| Crystal | Space group | System | Theory | Remark | Result |
|---|---|---|---|---|---|
| InP | F-43m | Sb on In's site at the intrinsic stacking fault on (111), charge 0, relative to its site in the bulk | HSE06 on r2SCAN geometries (VASP) | not checked against measurements | site energy (0.4 Å from the fault's middle towards the cation face, in hexagonal stacking) -0.097 eV; site energy (3.0 Å from the fault's middle towards the anion face, in hexagonal stacking) -0.027 eV |
| GaAs | F-43m, no. 216 | H interstitial at the (111) intrinsic stacking fault, charge +1, relative to its lowest site in the bulk on the polar fault's lower-energy side | PBEsol on rescaled r2SCAN geometries (VASP) | not checked against measurements; uncertain by about 0.005 eV from the potential step across the fault | site energy (1.7 Å from the fault's middle towards the cation face, beside 1 As) -0.054 eV |
| Al3Sc | Pm-3m, no. 221 | Ge substituting for Al at the (111) antiphase boundary, with a shift of 1/2[1-10], relative to its site in the bulk | PBEsol on rescaled r2SCAN geometries (VASP) | not checked against measurements | site energy (1.1 Å from the fault's middle, beside 8 Al and 4 Sc) -0.182 eV; site energy (1.1 Å from the fault's middle, beside 9 Al and 3 Sc) -0.078 eV |
| Si | Fd-3m | Al on Si's site at the extrinsic stacking fault on (111), charge 0, with its carrier, as in a heavily doped crystal, relative to its site in the bulk | HSE06 on r2SCAN geometries (VASP) | not checked against measurements; the cell has little or no gap | site energy (1.2 Å from the fault's middle, in cubic stacking) -0.088 eV; site energy (2.0 Å from the fault's middle, in hexagonal stacking) -0.093 eV |
| Ge | P63/mmc, no. 194 | Ge-site P substitution at the I3 (T2) fault lying in the (0001) plane, charge +1, relative to its site in the bulk | HSE06 on r2SCAN geometries (VASP) | not checked against measurements | site energy (1.2 Å from the fault's middle, in hexagonal stacking) 0.002 eV; site energy (2.1 Å from the fault's middle, in cubic stacking) 0.001 eV |
| AlP | F-43m, no. 216 | substitutional Bi on the P site at the (111) intrinsic stacking fault, charge 0, relative to its site in the bulk | PBEsol on rescaled r2SCAN geometries (VASP) | not checked against measurements | site energy (0.4 Å from the fault's middle towards the anion face, in hexagonal stacking) -0.028 eV; site energy (2.8 Å from the fault's middle towards the cation face, in hexagonal stacking) -0.022 eV |
| SiC | P63mc, no. 186 | interstitial Li at the (3,1) single Shockley stacking fault on the (0001) plane, 4H polytype, Zhdanov numbers counted towards the Si face, charge +1, relative to its lowest site in the bulk on the polar fault's lower-energy side | r2SCAN (VASP) | not checked against measurements; uncertain by about 0.005 eV from the potential step across the fault | site energy (12.3 Å from the fault's middle towards the anion face, beside 4 C) 0.002 eV; site energy (12.3 Å from the fault's middle towards the cation face, beside 4 Si and 6 C) 1.396 eV; site energy (12.9 Å from the fault's middle towards the anion face, beside 4 Si and 6 C) 1.387 eV; site energy (14.9 Å from the fault's middle towards the anion face, beside 3 C) 0.186 eV |
| C | Fd-3m, no. 227 | substitutional Sb on the C site at the (111) intrinsic stacking fault, charge +1, relative to its site in the bulk | PBEsol on rescaled r2SCAN geometries (VASP) | not checked against measurements | site energy (0.3 Å from the fault's middle, in hexagonal stacking) -0.756 eV; site energy (1.8 Å from the fault's middle, in hexagonal stacking) -0.381 eV |
| Mo | Im-3m | solute Ru on the (110) surface, unreconstructed, with the step along [1-11], on the vicinal (5 4 -1) surface with terraces 11.5 Å wide, one Ru per 8.1 Å of step, relative to Ru in place of a top-layer Mo atom in the terrace's middle | PBEsol | not checked against measurements | site energy (in place of a step-edge Mo atom) -0.18 eV; site energy (in place of a top-layer Mo atom at the step's foot) 0.27 eV; site energy (attached to the step as an adatom, with the extra Mo atom at the bulk's energy) 0.26 eV; site energy (as an adatom on the terrace, with the extra Mo atom at the bulk's energy) 0.63 eV |
| GaSb | F-43m, no. 216 | Se substituting for Sb at the (110) antiphase boundary, charge +1, relative to its site in the bulk | HSE06 on r2SCAN geometries (VASP) | not checked against measurements | site energy (1.2 Å from the fault's middle, beside 3 Ga and 1 Sb) 0.326 eV; site energy (3.2 Å from the fault's middle, beside 4 Ga) -0.036 eV |
| Ag | Fm-3m | Cd on Ag's site at the intrinsic stacking fault on (111), relative to its site in the bulk | RPBE on rescaled r2SCAN geometries (VASP) | not checked against measurements | site energy (1.2 Å from the fault's middle, in hexagonal stacking) -0.008 eV; site energy (3.6 Å from the fault's middle, in cubic stacking) -0.001 eV |
| GaP | F-43m, no. 216 | Li interstitial at the (111) intrinsic stacking fault, charge +1, relative to its lowest site in the bulk on the polar fault's lower-energy side | r2SCAN (VASP) | not checked against measurements; uncertain by about 0.005 eV from the potential step across the fault | site energy (10.7 Å from the fault's middle towards the cation face, beside 4 Ga and 6 P) 0.235 eV |
| Ru | P63/mmc, no. 194 | copper impurity atom on the (0001) facet, unreconstructed, with the B step (close-packed, with a triangular microfacet), on the vicinal (01-19) surface with terraces 10.5 Å wide on average, between A and B steps in turn, one Cu per 8.1 Å of step, relative to Cu in place of a top-layer Ru atom in the terrace's middle | PBEsol | not checked against measurements | site energy (in place of a step-edge Ru atom) -0.22 eV; site energy (in place of a top-layer Ru atom at the step's foot) 0.67 eV; site energy (attached to the step as an adatom, with the extra Ru atom at the bulk's energy) -0.04 eV; site energy (as an adatom on the terrace, with the extra Ru atom at the bulk's energy) 0.60 eV |
| InSb | F-43m, no. 216 | substitutional Sc on the In site at the (111) intrinsic stacking fault, charge 0, relative to its site in the bulk | PBEsol on rescaled r2SCAN geometries (VASP) | not checked against measurements | site energy (0.5 Å from the fault's middle towards the cation face, in hexagonal stacking) -0.080 eV; site energy (3.3 Å from the fault's middle towards the anion face, in hexagonal stacking) -0.057 eV |
| Al | Fm-3m, no. 225 | La replacing Al at the coherent twin interface with (111) twin plane, relative to its site in the bulk | r2SCAN (VASP) | not checked against measurements; the reference site may not be converged | site energy (0.0 Å from the fault's middle, in hexagonal stacking) -0.164 eV; site energy (2.3 Å from the fault's middle, in cubic stacking) -0.192 eV; site energy (4.6 Å from the fault's middle, in cubic stacking) 0.055 eV; site energy (6.9 Å from the fault's middle, in cubic stacking) 0.042 eV |
| BAs | F-43m | Be on B's site at the coherent twin boundary on (111), a rotation twin, charge -1, relative to its site in the bulk on the polar fault's lower-energy side | PBEsol on rescaled r2SCAN geometries (VASP) | not checked against measurements; uncertain by about 0.005 eV from the potential step across the fault | site energy (1.1 Å from the fault's middle towards the anion face, in hexagonal stacking) -0.011 eV; site energy (1.7 Å from the fault's middle towards the cation face, in cubic stacking) -0.028 eV |